First-principles data

GaAl2N3 (space group Immm), -0.8% uniaxial strain along [010] by GGA-PBEsol => total energy per atom referenced to zero strain 0.574 meV/atom, uniaxial normal stress (compression negative) -2.575 GPa
CsRbYInO4 (space group P2/m) by LDA (remark: doubtful: it includes the strain energy of another functional's geometry) => formation energy per atom -2.41 eV/atom
NaO3 (space group P21), at 10 GPa by r²SCAN (remark: without LO-TO splitting) => highest phonon wavenumber at q = 0 (without LO–TO splitting) 1105 1/cm
LiInAs (space group P-3m1), on the lattice of LiInP by r²SCAN => average nearest-neighbour interatomic distance 2.579 Å, mean distance d_avg of the 7 nearest atoms from the As site 2.595 Å
MgHg2BeZn2S6 (space group Cm) by HSE06 (remark: doubtful: it includes the strain energy of another functional's geometry) => ΔE_mix vs. Cm MgHg2Zn3S6 and Cm MgHg2Be3S6 12.66 meV/atom
BaCdF4 (space group Cmc21) by r²SCAN => computed lowest direct bandgap 4.942 eV
Ti2CuAl (space group P4/mmm) by PET-OMat-S (machine-learned potential) (remark: doubtful: the cell is unstable against strain in DFT) => elastic modulus C44 91.62 GPa, Poisson's ratio νH in the Hill approximation 0.358, longitudinal sound velocity vl (polycrystalline) 5.675 km s⁻¹, transverse elastic wave velocity in the polycrystal 2.672 km s⁻¹, elastic-constant Debye temperature TD 361.3 K
Hf2ZrAgN (space group P4/mmm) by LDA => average volume per atom 16.5 Å³ per atom
Y2SeO5 (space group Aem2) by rVV10 => conduction-band effective mass 1.85 m_0
ZrNb3CN3 (space group Amm2) by GGA-PBEsol => elastic-constant Debye temperature TD 692.3 K
TiFe4Au (space group F-43m) by MACE-MPA-0 (machine-learned potential) => average volume per atom 13.3 Å³ per atom
ordered Sn0.25Si0.75O2 (space group Cmmm) by GGA-PBEsol => incompressibility 261 GPa